Relaxed structures from a DFT study of Ni(CH2CHCH2)Cp adsorbed on Al/Ni-terminated NiAl(110) precovered with 22.4 Ni per nm²

They can include metastable forms and reference structures, such as a clean host or a free molecule. Learned potentials proposed many of the starting structures, and made any amorphous part.

A slab (Al32C8H10Ni54, net moment 5.9 μB), relaxed in rev-vdW-DF2 with the first 32 atoms held:
104
Lattice="9.9787 0 0 -3.3262 9.408 0 0 0 25" pbc="T T F"
Ni 0 0 6
Al 2.495 0 6
Ni 4.989 0 6
Al 7.484 0 6
Al -0.832 2.352 6
Ni 1.663 2.352 6
Al 4.158 2.352 6
Ni 6.652 2.352 6
Ni -1.663 4.704 6
Al 0.832 4.704 6
Ni 3.326 4.704 6
Al 5.821 4.704 6
Al -2.495 7.056 6
Ni 0 7.056 6
Al 2.495 7.056 6
Ni 4.989 7.056 6
Al 0.832 1.176 8.037
Ni 3.326 1.176 8.037
Al 5.821 1.176 8.037
Ni 8.316 1.176 8.037
Ni 0 3.528 8.037
Al 2.495 3.528 8.037
Ni 4.989 3.528 8.037
Al 7.484 3.528 8.037
Al -0.832 5.88 8.037
Ni 1.663 5.88 8.037
Al 4.158 5.88 8.037
Ni 6.653 5.88 8.037
Ni -1.663 8.232 8.037
Al 0.832 8.232 8.037
Ni 3.326 8.232 8.037
Al 5.821 8.232 8.037
Ni 0.008 0.002 10
Al 7.508 0.076 10.046
Al 4.137 2.354 10.045
Ni 6.63 2.41 10.043
Al 0.829 4.646 10.026
Al 2.514 7.021 10.05
Ni 1.653 9.388 10.037
Ni 1.669 2.315 10.107
Al 9.112 2.328 10.077
Ni 3.329 4.679 10.101
Ni 8.304 4.718 10.088
Al 5.807 4.75 10.076
Ni 0.024 7.016 10.058
Al -2.449 7.091 10.103
Ni 5.014 7.105 10.067
Al -0.835 9.344 10.092
Ni 3.331 8.323 11.892
Al 0.86 1.076 12.046
Ni 3.393 1.101 11.976
Al 5.822 1.203 12.014
Ni -0.08 3.493 11.979
Ni 4.874 3.557 12.029
Ni 1.73 5.675 11.958
Ni 6.755 5.958 12.039
Al 7.357 3.578 12.11
Al -0.714 5.844 12.144
Al 0.865 8.15 12.093
Al 5.784 8.306 12.066
Al 4.284 6.003 12.183
Ni 8.341 1.264 12.335
Al 2.358 3.322 12.452
Ni -1.655 8.136 12.474
Ni 2.588 7.002 13.743
Ni 5.015 0.017 13.944
Ni 9.917 0.015 13.997
Ni 6.502 2.158 14.009
Ni 0.367 2.344 14.041
Ni 6 4.607 14.012
Ni 3.533 4.731 13.952
Ni 0.621 4.819 14.032
Ni 2.308 0.83 14.079
Ni 4.178 2.359 14.055
Ni 6.148 7.1 14.102
Ni 4.157 8.866 14.131
Ni 8.412 3.653 14.164
Ni -1.801 5.931 14.193
Ni 0.271 7.248 14.217
Ni 8.42 1.442 15.027
Ni 2.198 3.184 15.054
Ni -1.807 8.133 15.112
Ni 4.31 6.557 15.35
Ni 2.081 5.615 15.71
Ni 2.396 8.071 15.836
Ni 0.242 9.131 15.795
C -2.207 8.563 16.98
H 6.754 8.971 16.973
H 1.891 1.177 17.15
H 5.332 5.04 17.192
C 4.42 5.639 17.181
C 2.161 0.121 17.268
C 4.346 7.057 17.347
C 3.079 5.089 17.409
H -2.119 7.582 17.472
H 5.193 7.718 17.516
C 2.96 7.428 17.638
H 2.894 4.043 17.659
C 2.199 6.181 17.698
C 0.114 9.207 17.776
H 1.205 6.086 18.137
H 4.076 0.596 18.174
H 0.283 8.21 18.193
H 2.708 8.309 18.237

A slab (Al32C8H10Ni54, net moment 4.8 μB), relaxed in rev-vdW-DF2 with the first 32 atoms held:
104
Lattice="9.9787 0 0 -3.3262 9.408 0 0 0 25" pbc="T T F"
Ni 0 0 6
Al 2.495 0 6
Ni 4.989 0 6
Al 7.484 0 6
Al -0.832 2.352 6
Ni 1.663 2.352 6
Al 4.158 2.352 6
Ni 6.652 2.352 6
Ni -1.663 4.704 6
Al 0.832 4.704 6
Ni 3.326 4.704 6
Al 5.821 4.704 6
Al -2.495 7.056 6
Ni 0 7.056 6
Al 2.495 7.056 6
Ni 4.989 7.056 6
Al 0.832 1.176 8.037
Ni 3.326 1.176 8.037
Al 5.821 1.176 8.037
Ni 8.316 1.176 8.037
Ni 0 3.528 8.037
Al 2.495 3.528 8.037
Ni 4.989 3.528 8.037
Al 7.484 3.528 8.037
Al -0.832 5.88 8.037
Ni 1.663 5.88 8.037
Al 4.158 5.88 8.037
Ni 6.653 5.88 8.037
Ni -1.663 8.232 8.037
Al 0.832 8.232 8.037
Ni 3.326 8.232 8.037
Al 5.821 8.232 8.037
Ni 6.656 2.341 10.008
Al 4.153 2.394 9.998
Al 5.768 4.674 9.981
Al -2.483 7.07 10.046
Ni -3.323 9.405 10.014
Al -0.832 9.403 10.03
Al 7.501 0.012 10.092
Al 9.13 2.336 10.086
Ni 1.667 2.411 10.05
Ni -1.653 4.724 10.073
Al 0.837 4.738 10.069
Al 2.484 7.049 10.085
Ni 4.947 7.032 10.063
Ni 1.655 9.383 10.081
Ni 3.301 4.718 10.242
Ni -0.005 7.079 10.158
Ni 6.508 5.822 11.832
Ni 3.291 1.292 11.864
Al 0.846 1.223 11.984
Al 5.827 1.206 12.002
Ni 4.963 3.531 11.99
Al 7.462 3.513 12.021
Ni -0.016 3.598 11.988
Ni 3.341 8.207 12.035
Al 5.811 8.195 12.013
Ni 1.671 5.883 12.06
Ni -1.639 8.288 12.052
Al -1.021 5.862 12.266
Al 0.873 8.409 12.336
Ni 8.299 1.174 12.365
Al 2.491 3.54 12.672
Al 4.137 5.907 12.663
Ni 0.084 0.007 13.822
Ni 6.998 7.046 13.851
Ni 2.334 0.424 14
Ni 4.351 1.542 13.957
Ni 0.713 2.444 13.993
Ni 6.523 2.422 13.961
Ni 6.601 4.748 13.969
Ni 0.484 4.977 14.019
Ni -0.324 7.289 14.03
Ni 6.185 0.103 14.082
Ni 8.618 3.454 14.132
Ni 2.222 7.176 14.095
Ni 4.705 8.171 14.171
Ni 4.48 3.823 14.287
Ni 8.35 1.114 14.936
Ni 2.61 5.018 14.904
Ni 4.873 6.029 14.967
Ni -1.53 5.629 15.091
Ni 0.851 8.915 15.136
Ni 2.679 2.549 15.31
Ni -1.876 8.174 15.603
Ni 0.785 1.086 15.869
C 5.251 7.608 16.242
C 4.762 9.012 16.338
H 3.716 9.176 16.62
H 4.559 6.873 16.73
C 2.327 4.881 16.834
C 6.629 7.601 16.809
C 9.144 0.418 16.961
H 1.253 5.085 16.954
C 2.746 3.516 17.064
C 1.823 2.414 17.23
H 2.961 5.661 17.274
H 6.988 6.705 17.325
C -3.021 8.936 17.267
H 0.79 2.732 17.445
H 3.787 3.366 17.378
H 8.874 1.239 17.631
H 2.195 1.606 17.869
H -2.357 9.111 18.117

A slab (Al32C8H10Ni54), relaxed in rev-vdW-DF2 with the first 32 atoms held:
104
Lattice="9.9787 0 0 -3.3262 9.408 0 0 0 25" pbc="T T F"
Ni 0 0 6
Al 2.495 0 6
Ni 4.989 0 6
Al 7.484 0 6
Al -0.832 2.352 6
Ni 1.663 2.352 6
Al 4.158 2.352 6
Ni 6.652 2.352 6
Ni -1.663 4.704 6
Al 0.832 4.704 6
Ni 3.326 4.704 6
Al 5.821 4.704 6
Al -2.495 7.056 6
Ni 0 7.056 6
Al 2.495 7.056 6
Ni 4.989 7.056 6
Al 0.832 1.176 8.037
Ni 3.326 1.176 8.037
Al 5.821 1.176 8.037
Ni 8.316 1.176 8.037
Ni 0 3.528 8.037
Al 2.495 3.528 8.037
Ni 4.989 3.528 8.037
Al 7.484 3.528 8.037
Al -0.832 5.88 8.037
Ni 1.663 5.88 8.037
Al 4.158 5.88 8.037
Ni 6.653 5.88 8.037
Ni -1.663 8.232 8.037
Al 0.832 8.232 8.037
Ni 3.326 8.232 8.037
Al 5.821 8.232 8.037
Ni 6.682 2.394 9.979
Al 2.423 7.014 9.999
Al -0.833 9.342 10.04
Al 7.533 0.059 10.068
Al -0.818 2.318 10.075
Ni 1.705 2.367 10.073
Al 4.205 2.418 10.051
Ni -1.649 4.726 10.081
Al 0.821 4.702 10.067
Ni 3.29 4.675 10.059
Al 5.79 4.707 10.073
Al 7.48 7.048 10.071
Ni 4.989 7.096 10.074
Ni 1.653 9.399 10.052
Ni 6.639 9.365 10.069
Ni -0.037 7.019 10.285
Ni 3.412 1.168 11.832
Ni 3.215 8.238 11.787
Al 0.914 1.098 11.989
Al 5.878 1.242 11.964
Ni 0.034 3.489 11.978
Al 7.511 3.569 11.999
Al 4.07 5.894 11.987
Ni 6.598 5.901 11.989
Ni 1.627 5.851 12.059
Ni -1.713 8.166 12.083
Al 2.505 3.39 12.304
Al 5.597 8.183 12.345
Ni 8.487 1.286 12.406
Ni 5.026 3.636 12.358
Al -0.845 5.858 12.536
Al 0.842 8.296 12.491
Ni 6.786 0.126 13.843
Ni 2.506 0.654 13.918
Ni 6.728 2.427 13.911
Ni 3.151 7.314 13.931
Ni -3.043 9.24 13.942
Ni 4.601 1.552 13.98
Ni 3.067 4.997 13.967
Ni 0.637 2.072 14.083
Ni -1.197 3.395 14.088
Ni 0.876 4.347 14.083
Ni 6.922 4.699 14.099
Ni 5.097 6.036 14.086
Ni 7.175 6.981 14.088
Ni 1.069 6.559 14.342
Ni -0.766 7.893 14.373
Ni 2.711 2.842 14.751
Ni -1.016 5.6 14.886
Ni 1.406 8.815 14.863
Ni 4.93 3.697 14.961
Ni 5.114 8.19 15.032
Ni 8.557 1.224 15.07
Ni 6.116 1.22 15.912
C 3.479 3.847 16.456
H 3.171 4.888 16.59
H 2.648 3.135 16.697
C 5.892 8.645 16.826
C 9.296 0.7 16.875
H 6.76 7.991 16.931
H 0.248 1.248 17.022
C 4.766 3.462 16.975
C 4.525 8.273 17.037
C 7.995 1.194 17.247
C 7.082 0.072 17.346
H 5.441 4.254 17.325
H 4.178 7.276 17.305
H 4.191 1.444 17.438
C 5.065 2.11 17.376
H 7.835 2.188 17.662
H 6.25 0.008 18.049
H 5.721 2.039 18.252

A slab (Al32C8H10Ni54, net moment 3 μB), relaxed in rev-vdW-DF2 with the first 32 atoms held:
104
Lattice="9.9787 0 0 -3.3262 9.408 0 0 0 25" pbc="T T F"
Ni 0 0 6
Al 2.495 0 6
Ni 4.989 0 6
Al 7.484 0 6
Al -0.832 2.352 6
Ni 1.663 2.352 6
Al 4.158 2.352 6
Ni 6.652 2.352 6
Ni -1.663 4.704 6
Al 0.832 4.704 6
Ni 3.326 4.704 6
Al 5.821 4.704 6
Al -2.495 7.056 6
Ni 0 7.056 6
Al 2.495 7.056 6
Ni 4.989 7.056 6
Al 0.832 1.176 8.037
Ni 3.326 1.176 8.037
Al 5.821 1.176 8.037
Ni 8.316 1.176 8.037
Ni 0 3.528 8.037
Al 2.495 3.528 8.037
Ni 4.989 3.528 8.037
Al 7.484 3.528 8.037
Al -0.832 5.88 8.037
Ni 1.663 5.88 8.037
Al 4.158 5.88 8.037
Ni 6.653 5.88 8.037
Ni -1.663 8.232 8.037
Al 0.832 8.232 8.037
Ni 3.326 8.232 8.037
Al 5.821 8.232 8.037
Al 4.16 2.416 9.982
Ni 6.643 2.354 9.979
Al 5.764 4.691 10.008
Al -2.471 7.057 10.029
Ni -3.31 9.394 10.007
Al -0.827 9.372 10.049
Al 7.514 0.023 10.083
Al 9.127 2.308 10.071
Ni 1.665 2.391 10.082
Ni -1.655 4.704 10.069
Al 0.832 4.726 10.105
Ni 4.948 7.04 10.086
Ni 0.004 7.056 10.149
Al 2.482 7.058 10.106
Ni 1.669 9.402 10.058
Ni 3.285 4.727 10.265
Ni 3.336 1.305 11.824
Ni 6.571 5.871 11.853
Al 0.876 1.115 12.008
Al 5.859 1.211 11.99
Ni -0.048 3.475 11.975
Ni 4.961 3.524 12.024
Al 7.431 3.501 11.982
Al 5.856 8.222 12.018
Ni 3.369 8.279 12.029
Ni 1.598 5.957 12.125
Ni -1.636 8.121 12.091
Al -0.991 5.748 12.307
Al 0.904 8.452 12.272
Al 4.123 5.897 12.441
Ni 8.359 1.166 12.463
Al 2.423 3.499 12.491
Ni 2.402 0.325 13.842
Ni 4.352 1.517 13.939
Ni 6.504 2.436 13.922
Ni 0.025 7.128 13.916
Ni 0.512 2.264 14.031
Ni 0.51 4.75 14.03
Ni 6.579 4.768 13.964
Ni 6.842 7.051 13.983
Ni -3.193 9.341 13.971
Ni 6.222 0.155 14.129
Ni 8.556 3.48 14.063
Ni 2.45 7.277 14.096
Ni 4.74 8.262 14.108
Ni 2.685 5.017 14.336
Ni 4.565 3.767 14.387
Ni 4.733 6.078 14.723
Ni 2.567 2.677 14.895
Ni -1.48 5.673 14.929
Ni 8.357 1.215 14.979
Ni 0.846 8.904 15.242
Ni -1.563 8.047 15.48
Ni 1.204 0.976 15.955
H 8.481 3.2 16.638
H 6.485 1.785 16.705
C 7.465 1.308 16.775
C 8.612 2.126 16.829
C 0.705 8.017 17.053
C 3.871 0.021 17.215
H 7.482 0.305 17.216
C -0.623 7.401 17.18
H 1.637 7.457 17.151
C -0.068 1.705 17.316
H -0.77 6.34 17.389
C 2.459 0.311 17.497
H 4.669 0.722 17.462
C -1.561 8.437 17.509
H 0.547 2.538 17.687
H -2.545 8.26 17.942
H -0.115 0.86 18.017
H 2.216 1.122 18.188

A slab (Al32C8H10Ni54), relaxed in rev-vdW-DF2 with the first 32 atoms held:
104
Lattice="9.9787 0 0 -3.3262 9.408 0 0 0 25" pbc="T T F"
Ni 0 0 6
Al 2.495 0 6
Ni 4.989 0 6
Al 7.484 0 6
Al -0.832 2.352 6
Ni 1.663 2.352 6
Al 4.158 2.352 6
Ni 6.652 2.352 6
Ni -1.663 4.704 6
Al 0.832 4.704 6
Ni 3.326 4.704 6
Al 5.821 4.704 6
Al -2.495 7.056 6
Ni 0 7.056 6
Al 2.495 7.056 6
Ni 4.989 7.056 6
Al 0.832 1.176 8.037
Ni 3.326 1.176 8.037
Al 5.821 1.176 8.037
Ni 8.316 1.176 8.037
Ni 0 3.528 8.037
Al 2.495 3.528 8.037
Ni 4.989 3.528 8.037
Al 7.484 3.528 8.037
Al -0.832 5.88 8.037
Ni 1.663 5.88 8.037
Al 4.158 5.88 8.037
Ni 6.653 5.88 8.037
Ni -1.663 8.232 8.037
Al 0.832 8.232 8.037
Ni 3.326 8.232 8.037
Al 5.821 8.232 8.037
Al 4.149 2.41 10.008
Ni 6.645 2.359 9.976
Al 5.762 4.682 9.981
Al -2.458 7.064 10.05
Ni -3.311 9.397 10.009
Al -0.826 9.385 10.03
Al 7.518 0.033 10.072
Al 9.135 2.316 10.08
Ni 1.664 2.396 10.087
Ni -1.655 4.702 10.058
Al 0.826 4.718 10.105
Ni 4.954 7.042 10.083
Ni 0.002 7.053 10.149
Al 2.475 7.05 10.106
Ni 1.666 9.401 10.069
Ni 3.292 4.738 10.262
Ni 6.534 5.829 11.823
Ni 3.307 1.256 11.853
Al 0.853 1.145 12.02
Al 5.829 1.239 11.984
Ni -0.025 3.471 12.021
Al 7.458 3.478 11.983
Ni 4.984 3.556 12.021
Al 5.894 8.21 12.012
Ni 3.361 8.296 11.98
Ni 1.568 5.921 12.126
Ni -1.548 8.239 12.093
Al -1.016 5.735 12.278
Al 0.904 8.428 12.308
Al 2.467 3.56 12.434
Ni 8.34 1.135 12.458
Al 4.163 5.959 12.494
Ni 7.135 7.031 13.847
Ni 6.52 2.467 13.929
Ni 6.671 4.798 13.936
Ni -0.058 7.015 13.918
Ni 2.286 0.604 13.987
Ni 4.347 1.617 13.963
Ni 2.345 7.349 14.034
Ni 4.689 8.179 14.039
Ni -3.211 9.301 13.975
Ni 6.222 0.183 14.065
Ni 0.436 2.182 14.109
Ni 8.582 3.497 14.1
Ni 0.612 4.67 14.089
Ni 2.816 5.209 14.334
Ni 4.616 3.853 14.379
Ni 2.495 2.923 14.711
Ni 4.984 6.097 14.892
Ni 0.812 8.915 14.931
Ni 8.287 1.127 14.955
Ni -1.449 5.637 15.229
Ni -1.451 8.188 15.481
Ni 6.129 7.959 15.962
C 7.289 1.699 16.601
H 6.289 1.258 16.657
H 7.316 2.786 16.693
C 8.406 0.939 17.018
C -0.73 6.066 17.071
H 0.144 5.421 17.178
C 7.881 5.663 17.181
C -0.679 7.526 17.225
H 4.016 8.49 17.241
H 9.317 1.475 17.312
C 5.02 8.931 17.321
H 7.538 4.657 17.418
C 7.061 6.845 17.465
C -2.013 7.984 17.517
H 0.231 8.065 17.496
H -2.236 8.943 17.983
H 6.174 6.736 18.091
H 5.526 8.661 18.257
